Relaxed structures from a DFT study of N on O's site near the interface of amorphous SiO2 on amorphous InGaZnO4

They can include metastable forms and reference structures, such as a clean host or a free molecule. Learned potentials proposed many of the starting structures, and made any amorphous part.

A periodic cell (Ga40In40NO299Si70Zn40, charge +4, net moment 1 μB), relaxed in HSE06:
490
Lattice="11 11 0 -11 11 0 0 0 26.3236" pbc="T T T"
O -4.127 4.572 0.002
O -4.138 15.568 0.002
Si -1.675 10.111 0.087
Si 9.303 10.098 0.109
O -6.272 10.321 0.073
O 4.714 10.325 0.088
O -3.367 9.985 0.16
O 7.612 9.998 0.209
O 9.768 11.56 0.439
O -4.297 12.914 0.409
O 6.699 12.918 0.371
Zn -2.155 2.162 0.52
O 1.557 7.496 0.528
O -1.24 11.57 0.469
O 4.638 14.785 0.545
O 1.55 18.498 0.532
Zn 0.443 5.813 0.574
Zn -2.167 13.168 0.559
O -6.369 14.781 0.567
Zn 0.434 16.817 0.582
O 2.12 2.504 0.695
Ga -4.724 11.166 0.698
Ga 6.252 11.188 0.715
O 2.141 13.511 0.721
O -8.91 10.436 0.796
O 2.071 10.441 0.815
In -5.595 5.819 0.927
In 5.402 5.825 0.92
O -1.459 6.046 1.027
O -1.471 17.047 1.012
O -4.321 7.466 1.11
O 6.653 7.481 1.145
O -0.994 9.055 1.146
O -1.007 20.056 1.174
Zn 3.012 3.878 1.911
In -2.357 7.623 1.885
Ga 0.918 8.764 1.877
Zn 3.014 14.882 1.942
In -2.369 18.607 1.894
Ga 0.902 19.747 1.902
O -1.889 3.177 2.151
O 1.066 4.739 2.184
In -9.125 12.007 2.156
In 1.868 12.021 2.188
O -1.901 14.199 2.177
O 1.056 15.746 2.203
O -4.945 10.812 2.473
O 6.031 10.83 2.487
Zn -6.432 9.411 2.632
O 4.336 5.431 2.681
Zn 4.586 9.423 2.675
O 4.326 16.412 2.683
O -8.339 8.477 2.845
O 2.706 8.489 2.827
Ga -0.282 3.607 2.864
Ga -0.293 14.623 2.884
O -0.035 7.529 3.095
O -10.274 10.295 3.123
O 0.716 10.287 3.135
O -0.055 18.509 3.109
O -4.951 13.873 3.211
O 6.02 13.854 3.217
O -7.519 10.94 3.305
O 3.475 10.962 3.341
O 0.544 2.062 3.434
O 0.498 13.056 3.426
O -7.82 13.534 3.356
Zn -3.114 13.454 3.413
Zn 7.873 13.46 3.388
O 3.152 13.558 3.418
Zn 3.664 7.014 3.72
O -2.839 8.561 3.686
O 8.168 8.568 3.677
Zn 3.638 18.005 3.711
Zn 0.804 5.93 3.84
Zn 7.394 10.314 3.833
Ga -5.44 15.532 3.799
Ga 5.539 15.514 3.816
O -3.994 5.615 3.946
Zn -3.65 10.297 3.894
In -5.986 12.228 3.904
O -3.965 16.622 3.927
Zn 0.812 16.935 3.861
In 5.006 12.228 3.994
Ga 2.221 9.852 4.138
O -5.875 8.232 4.158
O 5.137 8.251 4.24
Ga -8.777 9.864 4.159
O 8.564 11.84 4.223
O -2.472 11.833 4.278
O -0.656 4.546 4.481
O -0.664 15.558 4.513
In -0.36 0.595 4.649
In -0.385 11.61 4.675
Zn -4.188 7.398 4.807
Zn 6.833 7.413 4.801
In -1.041 8.186 4.793
In -1.058 19.147 4.817
O 2.405 6.162 4.919
O 2.406 17.163 4.944
Ga -8.502 13.211 5.042
Ga 2.481 13.225 5.106
O -4.939 10.929 5.283
O 6.162 10.939 5.272
In -2.589 4.948 5.359
O -9.225 11.54 5.402
O 1.71 11.576 5.421
In -2.603 15.965 5.393
O -6.207 15.637 5.474
O 4.739 15.578 5.484
O -8.325 9.007 5.711
O 2.611 9.024 5.696
O -3.72 14.2 5.705
O 7.279 14.188 5.662
O -0.377 20.812 5.732
O -0.41 9.837 5.779
O -6.751 12.953 5.787
O -2.388 6.966 5.888
Zn -6.043 9.259 5.88
Zn 5.065 9.331 5.927
O 4.176 12.888 5.88
O -2.446 17.976 5.875
O 0.18 7.027 6.127
O 1.863 3.549 6.175
Ga 3.139 4.956 6.242
O 0.181 17.992 6.166
O -0.905 1.846 6.294
Zn -0.126 3.632 6.262
In 7.895 12.237 6.321
O -0.928 12.904 6.316
O 1.836 14.557 6.258
Zn -0.147 14.699 6.294
Ga 3.107 15.965 6.268
Ga 1.904 7.504 6.449
In -3.117 12.27 6.369
Ga 1.899 18.523 6.523
O -4.833 7.882 6.814
Ga -5.359 14.547 6.761
Ga 5.641 14.546 6.763
O 6.189 7.969 6.989
In 1.947 10.479 7.219
O -1.562 4.75 7.279
O -2.844 10.446 7.296
In -8.98 10.475 7.257
Ga -6.441 11.915 7.307
O 3.01 6.371 7.404
O 8.204 10.483 7.395
O -1.601 15.782 7.353
Ga -1.022 6.609 7.487
O 4.219 10.174 7.506
Ga 4.443 12.001 7.537
O 2.961 17.332 7.468
Zn -1.015 9.84 7.638
O -6.669 10.123 7.565
O 6.071 12.836 7.611
Ga -0.966 17.607 7.581
Zn -0.929 20.818 7.592
O -4.432 4.919 7.716
Ga -3.533 8.806 7.699
O -4.917 12.828 7.696
Ga 7.565 8.821 7.836
O -4.446 15.882 7.807
O -7.034 14.885 7.87
O 3.975 14.861 7.961
O 1.618 8.599 8.175
O -8.093 12.193 8.154
O 1.627 19.602 8.187
Zn -0.652 1.636 8.297
Zn -5.373 6.602 8.299
O -1.875 8.076 8.345
O 2.74 12.24 8.303
Zn -0.589 12.714 8.269
O -1.763 19.123 8.304
Ga 2.441 2.921 8.437
Zn 5.726 6.621 8.394
O -10.656 10.985 8.447
O 8.446 13.176 8.431
Ga -3.023 3.989 8.53
O 0.293 10.998 8.454
O -2.53 13.143 8.53
Ga 2.383 14.038 8.531
Ga -3.002 14.994 8.622
O 0.613 3.189 8.698
O 0.332 6.132 8.78
O 0.565 14.283 8.828
O 0.312 17.147 8.909
In 2.314 6.858 9.322
O -4.198 9.067 9.409
Ga 6.764 12.498 9.377
In 2.291 17.898 9.431
O -6.644 7.578 9.477
In 4.787 9.57 9.519
Ga -4.153 12.47 9.529
Ga -0.178 4.599 9.606
O 4.359 7.595 9.554
O 6.869 9.102 9.553
In -6.24 9.59 9.681
O 5.035 11.643 9.698
Zn -6.155 15.035 9.743
Zn 0.89 9.484 9.84
O -2.016 4.723 9.914
Zn 4.769 15.066 9.894
Ga -0.182 15.667 9.864
Zn 0.976 20.643 9.94
O -4.356 14.288 10.002
O 6.605 14.3 9.956
O -5.702 11.577 10.057
O -2.048 15.667 10.114
O -7.823 13.95 10.231
O 3.07 13.993 10.373
O 3.535 5.494 10.547
O -4.65 6.174 10.467
O -0.902 9.88 10.54
O -4.617 17.192 10.452
In -2.611 8.753 10.622
O 2.863 9.974 10.677
O -8.108 10.139 10.708
In 3.158 11.998 10.722
O 3.473 16.499 10.693
In 8.357 9.721 10.82
O 7.613 11.695 10.814
O -0.668 21.271 10.847
O 1.318 7.829 11.004
In -7.663 12.091 11.03
O -2.873 11.992 11.088
O 1.474 19.046 11.079
Ga -3.082 5.599 11.16
O 0.586 4.842 11.281
Ga 4.83 6.643 11.319
Ga -6.221 6.734 11.274
Ga -0.993 11.517 11.305
Ga -3.019 16.849 11.255
O -1.147 2.36 11.435
O -0.613 13.395 11.438
Zn 2.439 4.19 11.521
O 1.047 12.062 11.497
O 0.554 16.089 11.483
O -1.986 7.008 11.63
N 0.678 13.32 11.796
In 7.841 13.553 11.779
Zn 2.205 15.121 11.771
O -1.895 18.172 11.768
Ga -0.302 0.776 11.877
In -3.171 13.93 11.866
O 1.384 1.488 12.02
O -6.256 8.476 12.02
O 4.738 8.363 12.201
In 0.147 6.707 12.324
In 0.224 17.946 12.272
In 2.665 8.647 12.395
O -5.205 13.488 12.408
O 5.784 13.52 12.377
O -3.466 9.252 12.512
Zn -0.303 3.677 12.597
O -3.299 4.497 12.584
In -8.246 8.999 12.699
O 7.584 9.42 12.749
O -3.458 15.772 12.693
O 3.622 12.048 12.915
O 4.531 5.653 13.067
O -1.107 10.932 13.107
Zn -3.108 11.178 13.092
O -7.292 12.038 13.109
O 4.702 16.838 13.124
O 2.161 6.786 13.358
O 9.967 10.893 13.413
Si 5.133 12.488 13.425
O 2.257 17.971 13.415
O 2.469 4.094 13.465
Zn -2.539 7.785 13.499
Ga -5.194 9.122 13.463
Ga 5.8 9.188 13.494
O -0.697 5.342 13.639
O -0.659 8.276 13.556
O 1.306 9.894 13.587
O -4.952 11.049 13.58
Si -5.778 12.46 13.563
Zn -2.441 18.876 13.553
O 5.947 11.107 13.663
Zn 7.989 11.113 13.719
O 2.669 15.321 13.7
O -9.605 10.085 13.829
O -2.749 13.121 13.845
In 6.024 15.241 13.777
O -0.517 19.235 13.77
Si 3.096 5.554 13.906
Si -0.311 9.787 13.932
In -5.138 15.163 13.932
Si 3.264 16.837 13.942
In -9.029 12.912 14.029
O 8.257 12.995 14.009
O -0.095 2.541 14.135
Si -0.129 20.76 14.203
O -0.912 15.026 14.323
O -4.284 7.739 14.455
O -6.817 9.21 14.508
In 2.549 11.193 14.457
O 6.694 7.917 14.553
O 3.963 9.513 14.634
O 4.977 13.48 14.703
O -5.796 13.419 14.834
Si -1.48 2.438 14.969
Si -1.808 13.764 14.976
Si -1.183 5.334 15.179
Zn 3.241 14.225 15.163
O -2.42 17.359 15.164
O -2.309 6.515 15.347
O -1.853 3.913 15.533
O -4.625 5.214 15.479
O 3.37 5.643 15.492
O -0.651 10.06 15.487
Si -1.487 16.046 15.499
O -4.87 16.396 15.47
Si -3.94 6.637 15.623
O 3.542 16.868 15.557
Si -4.011 17.692 15.597
O -0.697 20.894 15.731
O -1.017 12.601 15.79
O 2.275 12.691 15.836
O -8.871 12.919 15.995
O 0.08 5.632 16.115
Si -6.804 9.677 16.078
O -2.418 14.832 16.103
O -1.218 1.443 16.204
Si 4.19 9.68 16.255
O -5.496 10.601 16.274
O -0.202 16.627 16.255
O 5.374 10.734 16.397
Si -1.404 11.152 16.438
O -8.131 10.457 16.535
O -3.002 10.999 16.479
O 7.895 10.788 16.555
O 2.797 10.441 16.742
Si 9.523 10.932 16.694
Si 3.616 5.129 17.025
O -6.631 14.726 17.044
O 4.238 14.785 16.959
O -4.233 7.231 17.087
O 6.853 7.24 17.111
O -6.597 8.419 17.066
O 4.468 8.376 17.07
Si 3.592 16.312 17.078
Si -8.474 11.926 17.171
Si -4.415 11.26 17.259
Si 6.561 11.288 17.338
Si 2.556 11.984 17.316
O -4.679 12.838 17.438
O 6.341 12.906 17.389
O 2.061 16.069 17.542
Si 0.593 5.506 17.634
O 2.131 5.02 17.672
Si 0.514 16.574 17.694
Si 5.458 7.399 17.926
Si -5.596 7.494 17.918
O -0.846 10.899 17.919
Si 5.011 13.667 17.929
O 4.543 6.085 17.972
O -7.188 12.408 18.039
O 3.871 12.518 18.041
Si -6.046 13.546 17.961
O 4.529 17.124 18.08
O 9.957 10.696 18.213
O -9.683 11.798 18.232
O 0.503 6.997 18.264
O 1.336 12.189 18.285
O 0.537 18.062 18.304
O -0.377 4.512 18.457
O -0.371 15.561 18.574
O -4.45 10.561 18.721
O 6.461 10.65 18.809
Si -0.064 11.79 19.007
Si -0.043 0.665 19.059
O -0.868 2.043 19.221
O -5.125 8.108 19.331
O 5.89 8.099 19.318
O -0.955 13.098 19.282
O 5.365 14.34 19.327
O -5.672 14.143 19.419
O 2.546 8.079 19.566
O 2.604 19.103 19.627
Si -0.625 3.545 19.728
Si 1.09 7.372 19.71
Si -0.669 14.588 19.825
Si 1.148 18.409 19.757
Si -5.078 9.647 19.894
Si 5.882 9.622 19.922
O 4.313 9.908 20.217
O -6.63 9.957 20.255
O 0.28 11.012 20.349
O 3.115 15.032 20.419
O 3.128 4.101 20.461
O 0.121 8.407 20.48
O -10.744 11.046 20.505
O 1.315 17.009 20.532
O -1.872 4.071 20.632
O 1.26 6.028 20.569
O 0.183 19.414 20.558
O 0.68 3.495 20.666
O 0.656 14.493 20.732
Si -6.298 14.891 20.684
Si 4.7 14.951 20.668
O -1.906 15.127 20.718
Si 3.297 8.802 20.813
O 5.312 5.383 20.883
Si -7.652 8.868 20.858
O 5.232 16.452 20.893
Si 1.751 4.595 21.104
Si 1.767 15.581 21.106
Si 0.587 9.736 21.285
O -4.273 9.829 21.268
O 6.668 9.802 21.297
Si 0.626 20.752 21.375
O 2.162 9.593 21.645
O 4.037 7.661 21.697
O -8.79 9.649 21.695
O -6.943 7.729 21.777
O 5.004 14.027 21.946
O -6.053 14.029 22.025
Si 5.006 6.423 22.08
Si -5.991 6.475 22.122
Si -2.162 4.003 22.221
Si -2.21 14.987 22.302
O -4.527 7.013 22.471
O 6.442 7.014 22.48
O -3.481 14.044 22.549
O 7.551 14.085 22.51
O 1.88 4.747 22.698
O -0.195 9.902 22.661
O 1.939 15.759 22.688
O -2.098 8.105 22.835
Si -4.255 10.403 22.799
Si 6.759 10.411 22.812
O -2.114 19.061 22.845
O -0.147 20.816 22.769
O -2.431 5.472 22.888
O -4.958 11.854 22.889
O 6.094 11.882 22.88
O -0.838 3.47 22.971
Si -4.917 13.449 23.005
Si 6.129 13.479 22.971
O -0.862 14.455 23.012
O -2.497 16.434 23.016
O 8.35 10.628 23.072
O -2.68 10.663 23.114
Si -3.109 6.912 23.194
Si -3.159 17.908 23.234
O 4.337 5.579 23.314
Si -1.565 9.54 23.395
Si 9.433 9.489 23.416
O 4.368 16.6 23.354
Si 2.899 5.066 23.893
O -4.907 9.402 23.863
O 6.103 9.441 23.897
Si 2.924 16.074 23.913
Si -0.448 3.477 24.542
O -5.245 13.909 24.525
O 5.773 13.956 24.482
Si -0.451 14.473 24.579
O 0.706 2.377 24.794
O 2.95 3.694 24.771
O 2.363 6.341 24.751
O -3.358 6.919 24.809
O 0.709 13.379 24.829
O 2.954 14.692 24.774
O 2.366 17.339 24.765
O -3.412 17.944 24.846
O -1.27 9.491 24.973
O -1.347 20.43 25.004
O -8.168 9.083 25.076
O 2.82 9.091 25.084
O -8.045 11.92 25.105
O 2.95 11.923 25.125
O -0.126 4.956 25.169
O -0.123 15.958 25.177
O -1.889 3.21 25.28
O -1.888 14.211 25.32
Si 2.214 2.368 25.399
Si 2.22 13.374 25.423
In -4.776 8.439 25.616
In 6.202 8.466 25.649
In -2.293 5.288 25.668
Si 2.754 7.582 25.716
In -2.311 16.294 25.655
Si 2.754 18.585 25.727
Si -7.863 10.481 25.881
Si 3.125 10.483 25.9
Si -5.067 14.233 26.092
Si 5.939 14.246 26.063
O -6.69 7.301 26.211
O 4.311 7.301 26.192

A periodic cell (Ga40In40NO299Si70Zn40, charge +3, net moment 2 μB), relaxed in HSE06:
490
Lattice="11 11 0 -11 11 0 0 0 26.3236" pbc="T T T"
Si -1.697 10.121 0.074
Si 9.29 10.089 0.114
O 4.693 10.332 0.098
O -4.144 15.554 0.062
O -3.392 9.969 0.152
O 7.598 10.002 0.203
O -6.326 10.319 0.151
O -4.349 12.902 0.412
O 6.685 12.911 0.378
O 1.554 7.495 0.545
O 9.759 11.55 0.457
O -1.298 11.586 0.466
Zn 8.826 13.15 0.544
O -6.409 14.798 0.54
O 1.548 18.476 0.547
Zn 0.425 5.823 0.568
Zn -2.212 13.19 0.611
O 4.624 14.773 0.56
Zn 0.422 16.802 0.598
O 2.062 2.497 0.667
Ga -4.74 11.148 0.71
Ga 6.234 11.182 0.73
O 2.138 13.504 0.749
O -8.994 10.405 0.778
O 2.052 10.436 0.842
In -5.594 5.801 0.95
In 5.392 5.838 0.914
O -1.473 6.067 1.032
O -1.477 17.031 1.047
O -4.316 7.45 1.121
O 6.672 7.475 1.133
O -1 9.071 1.13
O -1.027 20.038 1.177
Zn 2.981 3.891 1.859
In -2.352 7.652 1.911
Ga 0.92 8.784 1.884
In -2.371 18.588 1.944
Ga 0.893 19.747 1.904
Zn 3.004 14.872 1.98
In -9.191 11.999 2.121
O -1.906 3.173 2.171
O 1.051 4.749 2.174
In 1.866 12.024 2.226
O -1.938 14.2 2.237
O 1.044 15.74 2.225
O -4.936 10.83 2.504
O 6.028 10.822 2.503
Zn -6.44 9.403 2.638
O 4.334 5.464 2.671
Zn 4.582 9.431 2.715
O 4.322 16.39 2.698
O 2.69 8.502 2.85
Ga -0.297 3.621 2.872
O -8.358 8.472 2.864
Ga -0.311 14.624 2.906
O -0.071 7.549 3.096
O -0.065 18.507 3.124
O 0.702 21.291 3.134
O 0.712 10.292 3.162
O -7.55 10.941 3.217
O 6.005 13.837 3.231
O -4.961 13.941 3.164
O -7.863 13.53 3.267
O 0.533 2.074 3.442
O 3.467 10.972 3.374
O 0.447 13.033 3.411
Zn 7.869 13.471 3.44
Zn -3.14 13.501 3.523
O 3.125 13.568 3.487
Zn 3.665 7.03 3.739
O -2.863 8.61 3.711
O 8.175 8.569 3.721
Zn 3.614 17.984 3.697
Zn 0.795 5.952 3.834
In -6.049 12.292 3.757
Ga 5.545 15.502 3.834
Ga -5.416 15.601 3.783
O -3.984 5.6 3.946
Zn 7.393 10.315 3.858
O -3.933 16.683 3.94
Zn 0.81 16.939 3.894
Zn -3.739 10.319 4.015
In 5.011 12.218 4.044
O -5.874 8.185 4.136
Ga -8.777 9.891 4.16
Ga 2.213 9.853 4.173
O 8.572 11.835 4.245
O 5.128 8.265 4.266
O -2.523 11.826 4.36
O -0.655 4.572 4.478
O -0.641 15.554 4.55
In -0.349 0.601 4.669
In -0.384 11.604 4.688
Zn -4.175 7.384 4.805
In -1.059 8.199 4.815
In -1.032 19.184 4.84
O 2.387 6.193 4.917
Zn 6.833 7.444 4.881
Ga -8.515 13.245 4.981
O 2.421 17.14 4.964
Ga 2.526 13.215 5.196
O -5.238 10.916 5.31
O 6.161 10.924 5.291
In -2.581 4.959 5.386
O -9.166 11.542 5.365
In -2.582 16.001 5.411
O 1.709 11.588 5.468
O 4.761 15.561 5.506
O -6.176 15.753 5.458
O -6.707 13.106 5.64
O -3.678 14.217 5.627
O 7.302 14.182 5.642
O -8.313 9.004 5.713
O 2.618 9.034 5.73
O -0.369 9.836 5.784
O -0.326 20.829 5.768
O -2.405 6.982 5.889
Zn -6.145 9.087 5.903
O -2.377 17.984 5.926
Zn 5.046 9.341 5.974
O 4.21 12.868 5.958
O 1.879 3.58 6.11
Ga 3.146 4.988 6.226
O 0.168 7.048 6.153
O 0.213 18.008 6.172
O -0.87 1.874 6.289
Zn -0.095 3.666 6.269
In 7.931 12.254 6.346
Zn -0.117 14.721 6.338
Ga 3.148 15.983 6.3
In -2.986 12.359 6.426
O -0.872 12.914 6.357
O 1.871 14.556 6.357
Ga 1.89 7.522 6.489
Ga 1.911 18.537 6.568
Ga -5.378 14.568 6.693
O -4.821 7.849 6.841
Ga 5.662 14.518 6.785
O 6.255 7.973 6.947
Ga -6.302 11.764 6.886
O -2.826 10.42 7.148
O -1.528 4.766 7.278
In -8.923 10.499 7.281
In 1.973 10.479 7.273
O 2.977 6.368 7.417
O 8.249 10.493 7.38
O -1.57 15.786 7.382
Ga -0.986 6.608 7.541
O -4.919 12.806 7.542
O 2.988 17.35 7.497
Zn -0.988 9.83 7.638
O -6.628 10.074 7.571
O 4.225 10.154 7.576
O 6.136 12.823 7.629
Ga -0.954 17.643 7.58
Zn -0.887 20.858 7.641
O -4.389 4.895 7.723
Ga -3.522 8.82 7.684
Ga 4.499 11.971 7.658
O -4.388 15.872 7.74
O -6.991 14.924 7.828
Ga 7.585 8.856 7.855
O -7.924 12.212 7.93
O 4.015 14.858 7.978
O 1.618 8.604 8.217
O 1.668 19.62 8.222
Zn -0.59 1.668 8.291
O 2.738 12.248 8.338
Zn -0.567 12.685 8.332
O -1.733 19.157 8.323
Ga 2.531 2.87 8.38
Zn -5.282 6.583 8.366
Zn 5.775 6.629 8.367
O -1.858 8.096 8.353
O -10.583 11.029 8.447
O 8.509 13.175 8.443
O 0.288 10.977 8.505
O -2.561 13.126 8.531
Ga 2.38 14.059 8.498
Ga -2.987 3.978 8.564
Ga -2.964 15.033 8.632
O 0.697 3.205 8.659
O 0.359 6.154 8.827
O 0.549 14.255 8.858
O 0.364 17.163 8.883
Ga -4.308 12.55 9.31
In 2.362 6.87 9.368
O -4.117 9.176 9.399
Ga 6.836 12.446 9.415
O -6.579 7.603 9.497
O 4.409 7.575 9.493
In 2.352 17.927 9.477
Ga -0.106 4.584 9.627
O 6.891 9.12 9.559
In -6.187 9.619 9.666
In 4.815 9.562 9.675
O 5.049 11.677 9.676
Zn -6.156 15.11 9.712
O -1.954 4.755 9.9
O -4.371 14.294 9.939
Zn 4.819 14.995 9.89
Ga -0.123 15.701 9.85
Zn 0.993 9.44 9.953
O 6.661 14.284 9.951
Zn 1.008 20.604 9.982
O -5.598 11.573 10.13
O -7.772 13.912 10.179
O -1.993 15.629 10.153
O 3.044 14.03 10.352
O -4.597 17.118 10.39
O -4.499 6.308 10.461
O 3.583 5.474 10.555
In -2.534 8.765 10.61
O -0.77 9.807 10.703
O -8.073 10.147 10.702
In 3.048 12.023 10.681
O 3.648 16.52 10.683
O 2.93 9.988 10.755
O 7.704 11.644 10.842
O -0.642 21.274 10.778
In 8.437 9.508 10.889
O 1.513 7.845 11.117
In -7.603 12.098 11.067
Ga -2.971 5.636 11.183
O 1.492 18.991 11.153
O 0.671 4.844 11.28
Ga 4.877 6.639 11.298
Ga -6.089 6.79 11.296
O -2.35 12.171 11.313
Ga -2.991 16.885 11.252
O -1.097 2.442 11.384
O 0.697 16.004 11.441
Zn 2.511 4.137 11.527
Ga -0.667 11.422 11.53
O 1.027 12.095 11.647
O -1.972 18.352 11.559
Ga -0.315 0.814 11.744
O -1.879 7.044 11.654
Zn 2.457 15.295 11.741
In 7.881 13.554 11.776
In -3.293 13.909 11.833
O 1.399 1.487 11.968
O -6.202 8.539 12.026
O 4.865 8.364 12.078
O -5.271 13.455 12.343
In 0.277 6.724 12.358
O 5.808 13.526 12.355
In 0.285 17.817 12.445
O -3.377 9.303 12.498
Zn -0.16 3.66 12.623
O -3.266 4.51 12.564
O -3.489 15.757 12.64
In 2.826 8.73 12.666
In -8.229 9.023 12.722
O 7.638 9.408 12.827
O 3.591 12.146 12.823
O 4.593 5.667 13.092
Zn -3.005 11.189 13.072
O -7.265 11.966 13.137
O 4.825 16.932 13.141
O 9.982 11.034 13.332
O 2.494 4.105 13.444
O 2.225 6.806 13.446
O -0.946 10.939 13.357
Si 5.105 12.474 13.382
Zn -2.452 7.844 13.497
Ga 5.865 9.083 13.536
Ga -5.152 9.177 13.47
O 2.35 18.001 13.459
Zn -2.331 18.785 13.548
O -0.625 5.336 13.617
O -4.893 11.068 13.578
O 5.903 11.087 13.569
Zn 7.938 11.157 13.605
Si -5.758 12.466 13.563
O -0.643 13.841 13.572
O -0.464 19.427 13.629
O -0.547 8.247 13.651
In 1.701 12.02 13.663
O 2.871 15.37 13.682
O -1.031 16.836 13.733
O 1.409 9.962 13.819
N 0.585 13.966 13.75
In 6.082 15.207 13.78
Si 3.139 5.532 13.907
O -9.579 10.263 13.852
O -2.975 13.094 13.948
In -9.116 12.595 14.037
O 8.245 13.023 13.978
In -5.089 15.227 14.015
Si 3.4 16.899 13.979
Si -0.188 9.715 14.143
Si -0.143 20.91 14.142
O -0.077 2.521 14.171
O 6.851 7.716 14.469
O -4.231 7.828 14.458
O -6.821 9.211 14.52
O 4.149 9.161 14.492
O 5.04 13.471 14.675
O -5.771 13.457 14.809
Si -1.801 13.573 14.89
Si -1.497 2.451 14.951
Si -1.162 5.346 15.136
Zn 3.339 14.215 15.178
O -2.282 6.537 15.268
Si -1.252 16.517 15.275
O -4.608 5.27 15.443
O -1.863 3.94 15.482
O 3.464 5.581 15.49
O -1.88 15.022 15.525
Si -3.902 6.68 15.585
O 2.177 12.752 15.607
O -4.576 16.306 15.606
O 3.6 16.924 15.601
O -0.676 9.929 15.67
O -0.721 21.002 15.666
Si -3.919 17.727 15.767
O -1.169 12.496 15.901
O -2.285 17.619 15.861
O -8.82 12.834 15.976
O 0.056 5.651 16.123
Si -6.821 9.649 16.099
Si 4.077 9.615 16.063
O 0.136 16.553 16.104
O -1.319 1.489 16.225
O 5.343 10.588 16.291
O -5.58 10.66 16.279
O 2.72 10.418 16.453
O -3.092 10.859 16.505
Si -1.499 11.015 16.55
O -8.164 10.371 16.61
O 7.854 10.743 16.591
Si 9.467 10.96 16.687
O 4.279 14.793 16.926
Si 3.586 5.087 17.034
Si 2.444 11.912 16.999
O -4.142 7.25 17.073
O 6.591 7.451 17.113
O -6.518 8.401 17.075
O 4.165 8.415 17.104
O -6.623 14.705 17.077
Si 3.671 16.325 17.104
Si -8.463 11.878 17.194
Si -4.473 11.242 17.278
Si 6.455 11.189 17.284
O 6.235 12.81 17.351
O -4.663 12.835 17.456
O 2.087 4.939 17.63
Si 0.575 5.499 17.632
Si 0.594 16.526 17.641
O 2.172 16.105 17.657
O 3.707 12.492 17.819
Si -5.501 7.481 17.918
Si 5.204 7.49 17.928
Si 4.906 13.57 17.876
O 4.434 6.084 17.996
O 1.201 12.058 17.978
Si -6.043 13.526 17.987
O -1.033 10.816 18.067
O -7.17 12.37 18.052
O 4.654 17.1 18.093
O 9.966 10.705 18.186
O 0.547 6.992 18.264
O -9.675 11.817 18.256
O 0.465 18.005 18.273
O -0.412 4.532 18.471
O -0.324 15.498 18.485
O -4.529 10.57 18.75
O 6.309 10.613 18.782
Si -0.051 11.741 18.948
Si -0.049 0.666 19.053
O -0.872 2.045 19.221
O -5.053 8.089 19.343
O -0.902 13.068 19.262
O 5.214 14.187 19.318
O 5.64 8.12 19.36
O -5.688 14.122 19.45
O 2.539 8.105 19.639
O 2.528 19.039 19.574
Si -0.655 3.549 19.73
Si 1.086 7.388 19.722
Si 1.054 18.383 19.722
Si -0.632 14.566 19.773
Si -5.115 9.623 19.912
Si 5.763 9.638 19.948
O -6.686 9.865 20.223
O 0.444 11.023 20.284
O 4.239 9.979 20.392
O 3.09 4.085 20.459
O 0.085 8.423 20.459
O -10.751 11.044 20.503
O 3.106 15.151 20.474
O 0.104 19.427 20.49
O -1.921 4.05 20.623
O 1.241 6.043 20.585
O 1.193 17.025 20.577
O 0.637 3.517 20.688
O 0.673 14.484 20.71
Si -6.334 14.893 20.693
Si 4.675 14.891 20.668
O -1.875 15.09 20.677
Si -7.708 8.769 20.808
O 5.257 5.391 20.891
Si 3.255 8.811 20.916
O 5.346 16.343 20.902
Si 1.724 4.605 21.11
Si 1.72 15.615 21.132
O -4.355 9.842 21.306
Si 0.56 9.75 21.268
O 6.651 9.798 21.272
Si 0.591 20.724 21.346
O -6.983 7.605 21.683
O -8.829 9.549 21.668
O 3.999 7.659 21.782
O 2.085 9.528 21.769
O 4.942 13.955 21.948
O -6.086 14.048 22.044
Si -5.994 6.398 22.084
Si 4.982 6.419 22.104
Si -2.213 4.003 22.211
Si -2.212 14.959 22.258
O -4.578 7.02 22.496
O 6.429 7 22.477
O -3.495 14.02 22.495
O 7.491 14.101 22.513
O -0.323 9.993 22.571
O 1.87 4.761 22.704
O 1.859 15.759 22.722
O -2.151 8.127 22.833
Si -4.346 10.413 22.837
Si 6.75 10.386 22.794
O -0.16 20.785 22.753
O -2.461 5.486 22.852
O -5.034 11.87 22.924
O 6.092 11.858 22.898
O -2.121 19.035 22.854
O -0.896 3.469 22.974
Si -4.934 13.467 23.002
Si 6.087 13.454 22.977
O -0.89 14.427 23.02
O -2.509 16.411 22.951
O 8.342 10.602 23.052
Si -3.142 6.914 23.186
O -2.778 10.672 23.17
Si -3.166 17.873 23.215
O 4.335 5.564 23.346
O 4.334 16.537 23.311
Si 9.422 9.468 23.411
Si -1.629 9.571 23.381
Si 2.89 5.052 23.904
O -5.008 9.414 23.901
O 6.102 9.413 23.885
Si 2.894 16.049 23.912
Si -0.484 3.47 24.538
O 5.732 13.931 24.489
O -5.219 13.959 24.521
Si -0.486 14.465 24.591
O 0.673 2.366 24.758
O 2.929 3.66 24.752
O 2.358 6.316 24.787
O -3.371 6.91 24.805
O 2.928 14.672 24.782
O 2.376 17.319 24.779
O -3.421 17.896 24.83
O 0.676 13.378 24.867
O -1.277 9.521 24.951
O -1.36 20.432 25.002
O -8.169 9.058 25.09
O 2.796 9.088 25.101
O -8.08 11.892 25.111
O 2.913 11.913 25.144
O -0.154 4.95 25.165
O -0.154 15.955 25.185
O -1.91 3.202 25.302
O -1.918 14.208 25.346
Si 2.175 2.346 25.376
Si 2.193 13.366 25.448
In -4.785 8.408 25.622
In 6.221 8.457 25.642
In -2.311 5.286 25.689
Si 2.748 7.577 25.728
In -2.327 16.289 25.69
Si 2.753 18.562 25.744
Si -7.9 10.459 25.9
Si 3.103 10.477 25.921
Si -5.089 14.238 26.101
Si 5.917 14.232 26.066
O -6.691 7.284 26.233
O 4.312 7.313 26.19
O -4.149 4.563 26.313
